amorphous Ta<sub>0.7</sub>Lu<sub>0.3</sub>O<sub>2.2</sub>/GaN by DFT (r2SCAN) (remark: a learned potential made the glass) => insulator density 7.775 g/cm³, insulator's optical permittivity 3.894
amorphous Ge0.6Si0.4O2 on Si by DFT (r2SCAN) (remark: a learned potential made the glass; this method failed its lab check) => insulator density 3.045 g/cm³, insulator's optical permittivity 2.345
amorphous Hf<sub>0.8</sub>Sr<sub>0.2</sub>O<sub>1.31</sub>N<sub>0.33</sub>/4H-SiC by DFT (r2SCAN) (remark: a learned potential made the glass) => insulator density 8.069 g/cm³, insulator's optical permittivity 4.310
amorphous SrZrO<sub>3</sub>/GaN by DFT (r2SCAN) (remark: a learned potential made the glass) => insulator density 4.592 g/cm³, insulator's optical permittivity 3.536
amorphous Y<sub>0.9</sub>Al<sub>0.1</sub>O<sub>1.5</sub>/GaAs by DFT (r2SCAN) (remark: a learned potential made the glass; this method failed its lab check) => insulator density 4.790 g/cm³, insulator's optical permittivity 3.676
amorphous Al0.6Ta0.4O1.9 on 4H-SiC by DFT (r2SCAN) (remark: a learned potential made the glass) => insulator density 4.990 g/cm³, insulator's optical permittivity 3.123
amorphous LuTaO<sub>4</sub>/Ge by DFT (r2SCAN) (remark: a learned potential made the glass; this method failed its lab check) => insulator density 8.455 g/cm³, insulator's optical permittivity 3.914
amorphous Hf<sub>0.1</sub>Zr<sub>0.9</sub>O<sub>2</sub>/Si by DFT (r2SCAN) (remark: a learned potential made the glass; this method failed its lab check) => insulator density 5.627 g/cm³, insulator's optical permittivity 4.476